crystal & system & theory & remark & result \\
\hline
Ru (0001), bare & reaction Hf(NMe2)4 → C8H23HfN4* + H* (by C-H scission; Hf(NMe2)4 = tetrakis(dimethylamido)hafnium) at a full inhibitor layer of trimethylamine (bound by NMe3 → C3H8N* + ½ H2; 3.2 per nm²), in-plane cell area 1.57 nm², pressure of the gas 10 Pa & transition-state theory on rev-vdW-DF2//r2SCAN+rVV10 & not checked against measurements; assumes that the H is carried off; with estimated vibrations & log10 of the site-normalized net reaction rate in s⁻¹ at 150 °C, with competing channels neglected -13.8; log10 of the site-normalized net reaction rate in s⁻¹ at 250 °C, with competing channels neglected -12.5; log10 of the site-normalized net reaction rate in s⁻¹ at 350 °C, with competing channels neglected -11.5 \\
amorphous Ta$_{2}$O$_{5}$ surface bearing 4.7 OH groups per nm² & reaction O-H* + Hf(NMe2)4 → O-Hf(NMe2)3* + HNMe2 (Hf(NMe2)4 = tetrakis(dimethylamido)hafnium) at a full inhibitor layer of (dimethylamino)trimethylsilane (bound by SiMe3(NMe2) + H* → SiC3H9* + C2H7N; 3.9 per nm²), less one molecule per cell,, in-plane cell area 1.27 nm², pressure of the gas 10 Pa & transition-state theory on ωB97M-V//r2SCAN+rVV10 & not checked against measurements; an unconfirmed saddle; one patch of a glass that a learned potential made; the slab has a lower form; with estimated vibrations & log10 of the site-normalized net reaction rate in s⁻¹ at 150 °C, with competing channels neglected -0.7; log10 of the site-normalized net reaction rate in s⁻¹ at 250 °C, with competing channels neglected -1.6; log10 of the site-normalized net reaction rate in s⁻¹ at 350 °C, with competing channels neglected -2.2 \\
amorphous TiO$_{2}$ surface bearing 4.1 OH groups per nm² & reaction Hf(NO3)4 → Hf(NO3)3* + NO3*, in-plane cell area 1.46 nm², pressure of the gas 10 Pa & transition-state theory on ωB97M-V//r2SCAN+rVV10 & r2SCAN+rVV10 missed its lab check on sticking probabilities; a lower path may exist; one patch of a glass that a learned potential made; the product can fall back, so it assumes a further step that takes 1 s & log10 of the site-normalized net reaction rate in s⁻¹ at 150 °C, with competing channels neglected -1.9; log10 of the site-normalized net reaction rate in s⁻¹ at 250 °C, with competing channels neglected -1.7; log10 of the site-normalized net reaction rate in s⁻¹ at 350 °C, with competing channels neglected -3.4; log10 of the site-normalized net reaction rate in s⁻¹ at 450 °C, with competing channels neglected -5.2 \\
methylated a-SiO$_{2}$ (SiOCH model) with 2.8 Si-CH$_{3}$ and 1.4 OH per nm² & reaction O-H* + Ru(tmm)(CO)3 → O-Ru(CO)3(tmm·H)* (Ru(tmm)(CO)3 = tricarbonyl(trimethylenemethane)ruthenium) at a full inhibitor layer of (dimethylamino)trimethylsilane (bound by SiMe3(NMe2) + H* → SiC3H9* + C2H7N; 0.7 per nm²), in-plane cell area 1.45 nm², pressure of the gas 10 Pa & transition-state theory on HSE06-D3(BJ)//r2SCAN+rVV10 & not checked against measurements; one patch of a glass that a learned potential made; the product can fall back, so it assumes a further step that takes 1 s; the slab may have a lower form; with estimated vibrations & log10 of the site-normalized net reaction rate in s⁻¹ at 150 °C, with competing channels neglected -19.2; log10 of the site-normalized net reaction rate in s⁻¹ at 250 °C, with competing channels neglected -18.2; log10 of the site-normalized net reaction rate in s⁻¹ at 350 °C, with competing channels neglected -17.5 \\
clean TiN(100) surface & reaction [CH3O]* + HfCl4 → Cl* + [CH3O]HfCl3 at a full inhibitor layer of trimethoxy(propyl)silane (bound by Si(nPr)(OMe)3 → SiC5H13O2* + CH3O*; 1.7 per nm²), in-plane cell area 1.78 nm², pressure of the gas 10 Pa & transition-state theory on rev-vdW-DF2//r2SCAN+rVV10 & not checked against measurements; from a constrained structure, not a true saddle; in the adsorbed product the ligand only bridges to the surface; its electronic state is in doubt; the top may be a constrained point on the way into the layer; with estimated vibrations & log10 of the site-normalized net reaction rate in s⁻¹ at 150 °C, with competing channels neglected 0.7; log10 of the site-normalized net reaction rate in s⁻¹ at 250 °C, with competing channels neglected 0.3; log10 of the site-normalized net reaction rate in s⁻¹ at 350 °C, with competing channels neglected 0.1 \\
amorphous Si3N4 with 4.3 NH2 and 4.3 NH per nm² & reaction N-H* + MoF6 → N-MoF5* + HF at a full inhibitor layer of acetic acid (bound by AcOH + NH2* → C2H3O2* + NH3; 4.3 per nm²), 1.16 nm² cell, gas at 10 Pa & transition-state theory on optB88-vdW//r2SCAN+rVV10 & not checked against measurements; its edge-sharing tetrahedra may be unusually reactive; one patch of a glass that a learned potential made; the slab has a lower form; with estimated vibrations & log10 of the site-normalized net reaction rate in s⁻¹ at 250 °C, with competing channels neglected -5.5; log10 of the site-normalized net reaction rate in s⁻¹ at 400 °C, with competing channels neglected -4.3; log10 of the site-normalized net reaction rate in s⁻¹ at 550 °C, with competing channels neglected -3.5 \\
W (110), bare & reaction CH3O3S* → CH3O2S* + O* at a full inhibitor layer of methanesulfonic acid (bound by MeSO3H → CH3SO3* + ½ H2; 6.1 per nm²), supercell area of 1.48 nm² & transition-state theory on r2SCAN+rVV10 & this method missed its lab check on layers' densities and losses; faster ways of decomposing weren't searched; the products may lie far above their lowest places & log10 of the site-normalized net reaction rate in s⁻¹ at 150 °C, with competing channels neglected -4.0; log10 of the site-normalized net reaction rate in s⁻¹ at 250 °C, with competing channels neglected -0.7; log10 of the site-normalized net reaction rate in s⁻¹ at 350 °C, with competing channels neglected 1.6; log10 of the site-normalized net reaction rate in s⁻¹ at 450 °C, with competing channels neglected 3.3 \\
amorphous HfO$_{2}$ surface bearing 6.7 OH groups per nm² & reaction C3H9Si* + H2O → C3H10OSi + H* at a full inhibitor layer of hexamethyldisilazane (bound by SiMe3(NHSiMe3) + H* → SiC3H9* + SiC3H11N; 2.5 per nm²), in-plane cell area 1.19 nm², pressure of the gas 10 Pa & transition-state theory on rev-vdW-DF2//r2SCAN+rVV10 & r2SCAN+rVV10 missed its lab check on layers' densities and losses; one patch of a glass that a learned potential made; with estimated vibrations & log10 of the site-normalized net reaction rate in s⁻¹ at 150 °C, with competing channels neglected -14.0; log10 of the site-normalized net reaction rate in s⁻¹ at 250 °C, with competing channels neglected -11.3; log10 of the site-normalized net reaction rate in s⁻¹ at 350 °C, with competing channels neglected -9.4; log10 of the site-normalized net reaction rate in s⁻¹ at 450 °C, with competing channels neglected -8.0 \\
Cu$_{2}$O(100) slab with 5.6 bridge-bonded OH per nm² (native Cu oxide model) & reaction Ru(tmm)(CO)3 → Ru(tmm)(CO)2* + CO (Ru(tmm)(CO)3 = tricarbonyl(trimethylenemethane)ruthenium) at a full inhibitor layer of 3-hexyne (bound by hexyne + H* → C6H11*; 2.8 per nm²), in-plane cell area 1.43 nm², pressure of the gas 10 Pa & transition-state theory on rev-vdW-DF2//r2SCAN+rVV10 & not checked against measurements; a higher saddle may lie on the way; an unconfirmed saddle; the separated products may be too high; with estimated vibrations & log10 of the site-normalized net reaction rate in s⁻¹ at 150 °C, with competing channels neglected -30.8; log10 of the site-normalized net reaction rate in s⁻¹ at 250 °C, with competing channels neglected -25.1; log10 of the site-normalized net reaction rate in s⁻¹ at 350 °C, with competing channels neglected -21.3 \\
amorphous MoO3 with 4.1 OH per nm² (a model of molybdenum's native oxide) & reaction OH* + AcOH → OAc* + H2O (AcOH = acetic acid), 1.46 nm² cell, gas at 10 Pa & transition-state theory on rev-vdW-DF2//r2SCAN+rVV10 & this method missed its lab check on sticking probabilities; a lower path may exist; one patch of a glass that a learned potential made & log10 of the site-normalized net reaction rate in s⁻¹ at 150 °C, with competing channels neglected 2.6; log10 of the site-normalized net reaction rate in s⁻¹ at 250 °C, with competing channels neglected 2.2; log10 of the site-normalized net reaction rate in s⁻¹ at 350 °C, with competing channels neglected 1.8; log10 of the site-normalized net reaction rate in s⁻¹ at 450 °C, with competing channels neglected 1.4 \\
amorphous Al2O3 with 7.2 OH per nm² & reaction MoCl5 → MoCl4* + Cl* at a full inhibitor layer of butylphosphonic acid (bound by BuPO3H2 + OH* → PC4H10O3* + H2O; 5.4 per nm²), less one molecule per cell,, 1.11 nm² cell, gas at 10 Pa & transition-state theory on optB88-vdW//r2SCAN+rVV10 & not checked against measurements; a surface atom is drawn up, over an unknown barrier; an unconfirmed saddle; one patch of a glass that a learned potential made; the product can fall back, so it assumes a further step that takes 1 s; the reference layer relaxed to a lower form; the slab has a lower form; with estimated vibrations & log10 of the site-normalized net reaction rate in s⁻¹ at 250 °C, with competing channels neglected -8.9; log10 of the site-normalized net reaction rate in s⁻¹ at 400 °C, with competing channels neglected -7.5; log10 of the site-normalized net reaction rate in s⁻¹ at 550 °C, with competing channels neglected -7.9 \\
Mo (110), bare & reaction BuPO3H2 → C4H10O3P* + H* (by C-H scission; BuPO3H2 = butylphosphonic acid), in-plane cell area 1.12 nm², pressure of the gas 10 Pa & transition-state theory on optB88-vdW//r2SCAN+rVV10 & r2SCAN+rVV10 missed its lab check on sticking probabilities; assumes that the H is carried off; with estimated vibrations & log10 of the site-normalized net reaction rate in s⁻¹ at 150 °C, with competing channels neglected 4.0; log10 of the site-normalized net reaction rate in s⁻¹ at 250 °C, with competing channels neglected 4.3; log10 of the site-normalized net reaction rate in s⁻¹ at 350 °C, with competing channels neglected 4.3; log10 of the site-normalized net reaction rate in s⁻¹ at 450 °C, with competing channels neglected 4.2 \\
bare Cu(111) & reaction HfCp(NMe2)3 → Hf(C5H5)(NMe2)2* + NMe2* (HfCp(NMe2)3 = (cyclopentadienyl)tris(dimethylamido)hafnium) at a full inhibitor layer of 1-octanethiol (bound by OctSH → C8H17S* + ½ H2; 6.1 per nm²), less one molecule per cell,, 1.48 nm² cell, gas at 10 Pa & transition-state theory on r2SCAN+rVV10 & not checked against measurements; a lower path may exist; a surface atom is drawn up, over an unknown barrier; an inhibitor lifts off the surface, over an unknown barrier; from a constrained structure, not a true saddle; includes a rearrangement of the surface; the final products' energy is unknown; the inhibitors move aside, over an unknown barrier; with estimated vibrations & log10 of the site-normalized net reaction rate in s⁻¹ at 150 °C, with competing channels neglected -82.3; log10 of the site-normalized net reaction rate in s⁻¹ at 250 °C, with competing channels neglected -67.6; log10 of the site-normalized net reaction rate in s⁻¹ at 350 °C, with competing channels neglected -57.6 \\
amorphous RuO$_{2}$ film on Ru(0001) bearing 3.8 OH/nm² (model of the native oxide on Ru) & reaction O-[C3H9Si]* + HfCl4 → O-HfCl3* + [C3H9Si]Cl at a full inhibitor layer of (dimethylamino)trimethylsilane (bound by SiMe3(NMe2) + H* → SiC3H9* + C2H7N; 2.5 per nm²), in-plane cell area 1.57 nm², pressure of the gas 10 Pa & transition-state theory on optB88-vdW//r2SCAN+rVV10 & not checked against measurements; its electronic state is in doubt; one patch of a glass that a learned potential made; with estimated vibrations & log10 of the site-normalized net reaction rate in s⁻¹ at 150 °C, with competing channels neglected -27.4; log10 of the site-normalized net reaction rate in s⁻¹ at 250 °C, with competing channels neglected -22.5; log10 of the site-normalized net reaction rate in s⁻¹ at 350 °C, with competing channels neglected -19.2 \\
Si(100)-(2×1):H with one H per dimer atom & reaction Si-H* + Ru(chd)(CO)3 → Si-Ru(CO)3(chd·H)* (Ru(chd)(CO)3 = tricarbonyl(1,3-cyclohexadiene)ruthenium), in-plane cell area 1.18 nm², pressure of the gas 10 Pa & transition-state theory on r2SCAN+rVV10 & this method missed its lab check on sticking probabilities; the product can fall back, so it assumes a further step that takes 1 s; the saddle may be that of another motion; with estimated vibrations & log10 of the site-normalized net reaction rate in s⁻¹ at 150 °C, with competing channels neglected -11.1; log10 of the site-normalized net reaction rate in s⁻¹ at 250 °C, with competing channels neglected -11.5; log10 of the site-normalized net reaction rate in s⁻¹ at 350 °C, with competing channels neglected -11.8; log10 of the site-normalized net reaction rate in s⁻¹ at 450 °C, with competing channels neglected -12.0 \\
amorphous WO3 with 4.1 OH per nm² (a model of tungsten's native oxide) & reaction butanal → butanal* (bound by its C and its O), 1.46 nm² cell, gas at 10 Pa & transition-state theory on rev-vdW-DF2//r2SCAN+rVV10 & this method missed its lab check on sticking probabilities; a higher saddle may lie on the way; an unconfirmed saddle; from a constrained structure, not a true saddle; one patch of a glass that a learned potential made; the product can fall back, so it assumes a further step that takes 1 s; with estimated vibrations & log10 of the site-normalized net reaction rate in s⁻¹ at 150 °C, with competing channels neglected -10.0; log10 of the site-normalized net reaction rate in s⁻¹ at 250 °C, with competing channels neglected -10.9; log10 of the site-normalized net reaction rate in s⁻¹ at 350 °C, with competing channels neglected -11.5; log10 of the site-normalized net reaction rate in s⁻¹ at 450 °C, with competing channels neglected -12.0 \\